Simulation summary

A (010)-oriented surface of PdNiSi₂ in Pmn2₁ (slab thickness = 5.4 Å) was studied in GGA-PBE, where its computed electronic band gap equals 0.0 eV.